Cr3N [P6_322, No. 182] by DFT-PBEsol -> formation energy -0.37 eV per atom
LiNO3 [R32, No. 155] by MS-B86bl -> formation energy -0.77 eV per atom; vs experimental value: LiNO3 (R-3c): formation enthalpy = -483.1 kJ/mol, or -1.001 eV/atom (298 K)
Hf3RuGa2 [P4/mmm, No. 123] by DFT (LDA) -> formation energy -0.49 eV per atom
LiSeO3F [C2/m, No. 12] by SevenNet-l3i5+D3(BJ) (machine-learned potential) -> formation energy -1.30 eV per atom
RbKAuAs [P2_1/m, No. 11] by DFT-r2SCAN -> formation energy -0.62 eV per atom
Ac3LuO4Se2 [Cm, No. 8] by DFT-r2SCAN -> formation energy -3.29 eV per atom
Y3RuZn2 [P4/mmm, No. 123] by BEEF-vdW -> formation energy -0.41 eV per atom
Ba6SnGeO2 [Fm-3m, No. 225] by DFT-r2SCAN -> formation energy -1.55 eV per atom
Sr2BiO2 [I4/mmm, No. 139] by DFT-PBEsol -> formation energy -1.67 eV per atom
MgZn2S3 [P-4m2, No. 115] by DFT-r2SCAN -> formation energy -1.21 eV per atom
ordered In0.75Ga0.25Sb [P-43m, No. 215] by DFT-PBEsol -> formation energy -0.08 eV per atom
BaAuIn2Ge [I4mm, No. 107] by DFT-HSE06 -> formation energy -0.55 eV per atom